tetragonal Ag4WO5 (I4/m); PET-OMAD-S (machine-learned potential); C44: 39.63 GPa; VRH Poisson's ratio: 0.285; polycrystalline P-wave velocity: 3.930 km s⁻¹; isotropic aggregate V_S: 2.154 km s⁻¹; Debye temperature from elastic constants: 301.1 K
tetragonal Y2PdMn3Sn4 (P-4m2), constrained to the Y2PdMn3Ga4 lattice; DFT-r2SCAN; C44: 24.24 GPa; largest single-site spin moment (m_max): 3.906 μB
CdScPS (R3m), on the lattice of CdInPS; PET-OMAD-S (machine-learned potential); C44: 8.36 GPa; VRH Poisson's ratio: 0.419; polycrystalline P-wave velocity: 4.625 km s⁻¹; isotropic aggregate V_S: 1.724 km s⁻¹; Debye temperature from elastic constants: 198.9 K
trigonal SrHfTeO6 (P312); SevenNet-l3i5 (machine-learned potential); C44: 33.54 GPa; VRH Poisson's ratio: 0.294; polycrystalline P-wave velocity: 4.849 km s⁻¹; isotropic aggregate V_S: 2.617 km s⁻¹; Debye temperature from elastic constants: 351.2 K
tetragonal ordered Sn0.5Ge0.5O2 (I-4m2); SevenNet-l3i5+D3(BJ) (machine-learned potential); C44: 48.94 GPa; VRH Poisson's ratio: 0.334; polycrystalline P-wave velocity: 6.362 km s⁻¹; isotropic aggregate V_S: 3.177 km s⁻¹; Debye temperature from elastic constants: 458.6 K
rhombohedral Sc2CF2 (R-3m); SevenNet-0+D3(BJ) (machine-learned potential); C44: 51.25 GPa; VRH Poisson's ratio: 0.286
rhombohedral Lu2CS (R-3m); PET-MAD-S 1.6 (machine-learned potential); C44: 101.3 GPa; VRH Poisson's ratio: 0.174; polycrystalline P-wave velocity: 5.032 km s⁻¹; isotropic aggregate V_S: 3.161 km s⁻¹; Debye temperature from elastic constants: 401.3 K
cubic Zr4Co5Ag3Sn4 (P-43m); DFT-PBEsol; C44: 61.21 GPa; largest single-site spin moment (m_max): 1.279 μB; VRH Poisson's ratio: 0.397
rhombohedral Al6C3N2 (R-3m); DFT-PBEsol; C44: 94.34 GPa; VRH Poisson's ratio: 0.245; polycrystalline P-wave velocity: 10.12 km s⁻¹; isotropic aggregate V_S: 5.886 km s⁻¹; Debye temperature from elastic constants: 868.3 K
tetragonal CrPt9Cu2 (P4/mmm); DFT-r2SCAN (remark: doubtful); C44: 103.5 GPa; VRH Poisson's ratio: 0.346; polycrystalline P-wave velocity: 4.375 km s⁻¹; isotropic aggregate V_S: 2.124 km s⁻¹; Debye temperature from elastic constants: 291.1 K
KNbSe2 (P63/mmc); MACE-MPA-0 (machine-learned potential); C44: 34.35 GPa; VRH Poisson's ratio: 0.261; polycrystalline P-wave velocity: 4.836 km s⁻¹; isotropic aggregate V_S: 2.750 km s⁻¹; Debye temperature from elastic constants: 319.8 K
tetragonal LaCrSi (P4/nmm); MACE-MPA-0 (machine-learned potential); C44: 5.98 GPa; VRH Poisson's ratio: 0.363
tetragonal MnNi2Al3 (P4/mmm); PET-OMat-S (machine-learned potential); C44: 122.6 GPa; VRH Poisson's ratio: 0.294; polycrystalline P-wave velocity: 6.667 km s⁻¹; isotropic aggregate V_S: 3.603 km s⁻¹; Debye temperature from elastic constants: 517.6 K
Rb5RhSeO2 (P4/mmm); SevenNet-l3i5+D3(BJ) (machine-learned potential); C44: 5.69 GPa; VRH Poisson's ratio: 0.328; polycrystalline P-wave velocity: 3.096 km s⁻¹; isotropic aggregate V_S: 1.568 km s⁻¹; Debye temperature from elastic constants: 165.0 K
tetragonal TaTi5Co2 (P-4m2); PET-OMat-S (machine-learned potential) (remark: doubtful: the cell is unstable against strain in DFT); C44: 29.44 GPa; VRH Poisson's ratio: 0.395; polycrystalline P-wave velocity: 4.983 km s⁻¹; isotropic aggregate V_S: 2.074 km s⁻¹; Debye temperature from elastic constants: 282.9 K
trigonal SnCdS2 (P-3m1); PET-OMat-S (machine-learned potential); C44: 18.23 GPa; VRH Poisson's ratio: 0.347; polycrystalline P-wave velocity: 4.110 km s⁻¹; isotropic aggregate V_S: 1.990 km s⁻¹; Debye temperature from elastic constants: 233.4 K
tetragonal CoPdSi2 (P4mm); MACE-MPA-0 (machine-learned potential); C44: 79.07 GPa; VRH Poisson's ratio: 0.373
Pd4Ag2MgZn (P4/mmm); PET-MAD-S 1.6 (machine-learned potential); C44: 73.95 GPa; VRH Poisson's ratio: 0.348; polycrystalline P-wave velocity: 4.125 km s⁻¹; isotropic aggregate V_S: 1.992 km s⁻¹; Debye temperature from elastic constants: 268.1 K
trigonal CsCdBiBr6 (P-31c); PET-MAD-S 1.6 (machine-learned potential); C44: 5.92 GPa; VRH Poisson's ratio: 0.353; polycrystalline P-wave velocity: 2.262 km s⁻¹; isotropic aggregate V_S: 1.077 km s⁻¹; Debye temperature from elastic constants: 104.0 K
trigonal Pd2TeSe6 (P-31m); DFT-PBEsol; C44: 33.36 GPa; VRH Poisson's ratio: 0.338; polycrystalline P-wave velocity: 3.912 km s⁻¹; isotropic aggregate V_S: 1.936 km s⁻¹; Debye temperature from elastic constants: 235.1 K
NiAs-type MgSe; PET-OMat-S (machine-learned potential); C44: 24.63 GPa; VRH Poisson's ratio: 0.281; polycrystalline P-wave velocity: 4.991 km s⁻¹; isotropic aggregate V_S: 2.755 km s⁻¹; Debye temperature from elastic constants: 331.4 K
tetragonal Hf2VPt (P4/mmm); BEEF-vdW (remark: doubtful: differences from other cells or methods may come from unequal k-meshes, smearings or other settings); C44: 73.62 GPa
tetragonal FeIrNi6 (P4/mmm); DFT-r2SCAN (remark: doubtful); C44: 125.3 GPa; orbital contribution to the magnetic moment of the most magnetic element: 0.044 μB; VRH Poisson's ratio: 0.317; polycrystalline P-wave velocity: 5.623 km s⁻¹; isotropic aggregate V_S: 2.909 km s⁻¹; Debye temperature from elastic constants: 432.0 K
trigonal Ba2PbS3 (P-3m1); PET-OMAD-S (machine-learned potential); C44: 36.03 GPa; VRH Poisson's ratio: 0.285; polycrystalline P-wave velocity: 3.845 km s⁻¹; isotropic aggregate V_S: 2.109 km s⁻¹; Debye temperature from elastic constants: 225.6 K